Calculated properties

amorphous HfO<sub>2</sub> with 6.7 OH/nm², reaction [C6H6N]* + ZrCl4 → Cl* + [C6H6N]ZrCl3 at a full inhibitor layer of aniline (bound by aniline + OH* → C6H6N* + H2O; 4.2 per nm²), less one molecule per cell,, in-plane cell area 1.19 nm² / r²SCAN+rVV10 (remark: not checked against measurements; in the adsorbed product the ligand only bridges to the surface; one patch of a glass that a learned potential made) / E(adsorbed products) − E(separated reactants) -0.75 eV